Simulation summary

- removal of one iodine atom from an isolated TaOI2 molecule to leave TaOI: PBE0-D3(BJ)//ωB97X-D3(BJ) (remark: not checked against measurements; includes a large, rough spin-orbit shift; a ground state's spin is unsure) bond dissociation energy D_0 3.77 eV
- gas-phase dissociative ionization e⁻ + iPrNH2 → (CH3)2CNH2⁺ + H + 2 e⁻, parent molecule: isopropylamine: CCSD(T)//ωB97X-D3(BJ) thermochemical threshold at 0 K 9.14 eV
- dissociative ionization of gaseous LuOF into LuF + O⁺ + 2 e⁻ by electron impact: B2GP-PLYP-D3(BJ)//ωB97X-D3(BJ) (remark: not checked against measurements) thermochemical threshold at 0 K 18.71 eV
- amorphous SiO2 surface bearing 4.1 OH groups per nm², reaction O-H* + MoCl5 → O-MoCl4* + HCl at a full inhibitor layer of tris(dimethylamino)(methyl)silane (bound by SiMe(NMe2)3 + H* → SiC5H15N2* + C2H7N; 1.4 per nm²), 1.45 nm² cell: rev-vdW-DF2//r²SCAN+rVV10 (remark: not checked against measurements; from a constrained structure, not a true saddle; one patch of a glass that a learned potential made; the adsorbed precursor is ionized, so this holds only at about one per cell; the slab has a lower form) activation barrier from the adsorbed state 0.72 eV
- adsorbed Si atom on the mixed Si–Ti termination of C49-type TiSi2(130), ideal cut, lowest-energy termination: PBEsol (remark: the same calculation in r2SCAN missed its lab check on pure metals' adatoms; a lower path may exist; this ideal face wouldn't be stable in equilibrium) E_m (⊥ [001]) 0.85 eV
- Hf (P63/mmc), O hopping between interstitial positions, in the fastest direction, nearly isotropic, under 1 bar each of H2O and H2, as if the solution stayed dilute and no compound formed: r²SCAN + harmonic transition-state theory (remark: this method missed its lab check on diffusivities; beyond the dilute limit, so only a formal value) log₁₀[Φ/(atoms m⁻¹ s⁻¹)] at 100 °C 40.2, log₁₀[Φ/(atoms m⁻¹ s⁻¹)] at 400 °C 31.4, log₁₀[Φ/(atoms m⁻¹ s⁻¹)] at 800 °C 27.5
- Sc in place of Al paired with Sc in place of Al at the 180° domain wall on (21-30) in wurtzite AlN, an IDB* with a kink every 2½ cells, whose step moves those kinks, charge 0, defect at (0.333, 0.667, 0) and (-0.667, 0.667, 0) of the non-polar parent's cell, one defect per 82 Å² of wall: HSE06 on r²SCAN+rVV10 geometries (remark: not checked against measurements) ΔE_barrier for the DW to pass the defect, overall, easier direction 1.115 eV, overall barrier to wall passage through the defect, higher-barrier direction 1.155 eV, domain-wall motion barrier without the defect, for the same wall area 1.011 eV
- amorphous multicomponent oxide with In, Ga and Zn cations in a mole ratio of 2:1:1, O atom (neighbours Ga at 1.84 Å (which has 4 O), Zn at 1.92 Å (4 O), In at 2.17 Å (6 O), In at 2.59 Å (5 O); 2.63 Å from the defect) at an O vacancy (charge 0; the missing O was bonded to 2 In and 1 Ga; nearest metals In at 1.6 Å, In at 1.8 Å, In at 2.7 Å, Ga at 2.8 Å and Ga at 3.4 Å), 1 eV broadening, energy scale calibrated to ZnO's measured peak: LAK with a full core hole on r²SCAN geometries (remark: not checked against measurements; a learned potential made the glass) O K-edge XAS peak cross-section (1st of 3 peaks) 0.94 Mb, absolute height of the 2nd of 3 peaks in the oxygen K-edge absorption spectrum 1.01 Mb, oxygen K-edge X-ray absorption cross section at peak 3 of 3 0.48 Mb
- splitting of chemisorbed SiBrI2 into adsorbed SiI2 and a bromine adatom on Si-terminated WSi2(112) with the tetragonal structure: r²SCAN+rVV10//rev-vdW-DF2 (remark: the same calculation in rev-vdW-DF2 missed its lab check; the saddle has no imaginary mode on a rigid slab) activation energy from the adsorbed reactant 0.11 eV
- amorphous Ga-Zn-O with Ga:Zn = 5:1, Ga atom (neighbours O at 1.85, 1.87, 1.91 and 1.94 Å; nearest metal Ga at 2.66 Å; 2.3 Å from the defect) at an O vacancy holding one H (charge 0; as H on metal; the missing O was bonded to 2 Ga and 2 Zn; nearest metals Zn at 1.8 Å, Ga at 1.9 Å, Zn at 2.2 Å, Ga at 2.3 Å and Ga at 3.2 Å): HSE06 on r²SCAN geometries (remark: a learned potential made the glass; this form is never the stable one in HSE06) local s spin magnetization inside the PAW sphere 0.025 electrons, α minus β p-electron population in the atom's PAW sphere 0.058 electrons, l = 2 spin population in the atom's PAW augmentation sphere 0.024 electrons
- 2-atom Cu cluster on β-Si3N4(0001) with 6.0 Si-H and 6.0 NH per nm², lowest form found, unreacted with the surface: r²SCAN+rVV10 (remark: this method missed its lab check) per-atom dissociation energy of the supported cluster into isolated adatoms 1.03 eV, E_(N−1) + E_1 − E_N (adsorbed clusters and isolated adatom) 2.07 eV, excess energy per atom relative to the bulk metal 2.21 eV, E_bind per atom, free-atom reference (positive = stable) 1.93 eV
- amorphous In-Ga-Zn oxide (In:Ga:Zn = 1:4:1), Ga atom (neighbours O at 1.87, 1.88, 1.90, 2.01 and 2.21 Å; nearest metal Ga at 3.08 Å; 4.47 Å from the defect) at an O vacancy (charge +1; the missing O was bonded to 1 In and 2 Ga; nearest metals Ga at 1.8 Å, Ga at 2.0 Å, In at 3.1 Å, Ga at 3.2 Å and Zn at 3.3 Å): LAK on r²SCAN geometries (remark: a learned potential made the glass; this form is never the stable one in HSE06) local s spin magnetization inside the PAW sphere 0.004 electrons, α minus β p-electron population in the atom's PAW sphere 0.002 electrons, l = 2 spin population in the atom's PAW augmentation sphere 0.001 electrons
- Y-substituted wurtzite GaN (16.7% cation-site substitution), (0001) film at +1% biaxial strain, one quasi-random Ga40Y8N48 cell, lowest unconstrained path found for polarization reversal in 48 formula units: HSE06 on r²SCAN+rVV10 geometries (remark: not checked against measurements) barrier height for polarization switching 80.9 meV per formula unit
- Ru (0001), bare, reaction [C5H6O2]H* + AlMe2(OiPr) → [C5H6O2]AlMe(OiPr)* + CH4 (AlMe2(OiPr) = isopropoxodimethylaluminium) at a full inhibitor layer of acetylacetone (enol) (bound by Hacac → C5H7O2* + ½ H2; 2.5 per nm²), 1.57 nm² cell: r²SCAN+rVV10 length of the reacting H–C bond in the transition-state structure 1.48 Å, length of the reacting Al–O bond in the transition-state structure 1.87 Å, length of the reacting O–H bond in the transition-state structure 1.23 Å, length of the reacting Al–C bond in the transition-state structure 2.09 Å
- an isolated pair of neutral Si and Ca atoms, lowest electronic state found, relative to the separate atoms: scalar-relativistic r²SCAN (remark: not checked against measurements) interaction energy at a separation of 1.6 Å 6.314 eV, interaction energy at a separation of 1.8 Å 2.737 eV, interaction energy at a separation of 2 Å 0.741 eV, interaction energy at a separation of 2.2 Å -0.555 eV, interaction energy at a separation of 2.4 Å -1.523 eV
- α-Bi2Te3, interstitial C atom (C_i): HSE06 (remark: a lower state may be missing; spin-orbit coupling matters here, and is left out; this method missed its lab check) (2+/2−) CTL above the VBM 0.34 eV, (2+/2−) CTL below the CBM 0.49 eV